Simulation summary

Task: estimate the PBEsol result for Ni6InTe2 in No. 107.
Answer: formation energy -0.2 eV per atom

Task: estimate the r2SCAN result for MnFe2Sn3 in No. 65.
Answer: formation energy 0.0 eV per atom